Q: What does HSE06@PBE give for the (010) surface of Pb6SSe5 (C2/m) (19.7 Å film)?
A: The electron affinity is 4.11 eV.

Q: What does PBE give for orthorhombic intermetallic W<sub>4</sub>Mo (Fmmm, No. 69)?
A: The lattice constant a is 3.180 Å, the lattice constant b is 4.494 Å, the lattice constant c is 22.52 Å, the density is 17.16 g/cm³, the mean distance to the nearest neighbour is 2.752 Å and the shortest distance between two atoms is 2.751 Å.